Computed values

HSE06 with spin-orbit coupling where it matters, at 300 K gives ScAlO3 in C2/m an n-type DOS effective mass m$_d$* at the HSE06 level of 1.82 mₑ. hybrid DFT (HSE06) gives thenardite-type cadmium orthosilicate an n-type DOS effective mass m$_d$* at the HSE06 level of 0.33 mₑ, an electron Fermi-surface complexity factor calculated with the HSE06 hybrid functional of 1, an effective mass m* of electrons along the axis of smallest mass from the HSE06 hybrid functional of 0.29 mₑ, an effective mass m* of electrons along the axis of largest mass from the HSE06 hybrid functional of 0.36 mₑ, an assured HSE06 conduction-band complexity factor of 1 and an assured DOS mass m$_d$* for electrons from HSE06 of 0.33 mₑ.